{"compound": "gas-phase dissociation YCl3(py)⁺ → YCl2(py) + Cl⁺", "system": "py: pyridine", "method": "ωB97M-V//ωB97X-D3(BJ)", "remark": "not checked against measurements", "0 K dissociation energy [eV]": 8.60}